Calculated properties

amorphous SiO2 with 4.1 OH per nm², reaction O-H* + Hf(NMe2)4 → O-Hf(NMe2)3* + HNMe2 (Hf(NMe2)4 = tetrakis(dimethylamido)hafnium) at a full inhibitor layer of 1,2,4-triazole (bound by triazole + OH* → C2H2N3* + H2O; 3.4 per nm²), 1.45 nm² cell, gas at 10 Pa | transition-state theory on HSE06-D3(BJ)//r2SCAN+rVV10 (remark: not checked against measurements; a higher saddle may lie on the way; an unconfirmed saddle; one patch of a glass that a learned potential made; the slab has a lower form; with estimated vibrations) | log10 of the rate constant from the adsorbed state in s⁻¹ at 250 °C 2.8